DFT results

LAK ΔSCF on r2SCAN geometries run on low-density amorphous InGaZnO₄ (4.75 g/cm³), Ga atom (neighbours O at 1.81, 1.83, 1.86 and 1.94 Å; nearest metal Zn at 2.90 Å; 2.38 Å from the defect) at interstitial H (charge +1; as a hydroxyl; nearest metals Ga at 2.4 Å, Ga at 2.6 Å, Zn at 2.7 Å, Zn at 2.9 Å and In at 3.2 Å) (remark: not checked against measurements; a learned potential made the glass; without the cell's charged background, about 0.2 eV higher per unit of positive charge) finished: Ga 2p binding energy relative to the average for gallium in the defect-free film = 0.38 eV